Computed values

We ran DFT-PBE on the hcp Hf(0001) surface (space group P6_3/mmc) (7.6 Å film) and found that its electron work function is 4.25 eV. Experimentally, Hf (P63/mmc) has a work function of 3.53 eV (thermal work function, thermionic).
We ran DFT-PBEsol on the orthorhombic Mn2CuAl(110) surface (space group Pmmm) (8.6 Å film) and found that its electron work function is 4.65 eV.
We ran rev-vdW-DF2 on a nanosheet of monoclinic ZrSnS2Se2 (space group Pm) (1 layer) (remark: doubtful) and found that its electron work function is 6.07 eV.
We ran PW91 on the orthorhombic Pt2GeSi(100) surface (space group Pmn2_1) (3.6 Å film) and found that its electron work function is 4.74 eV.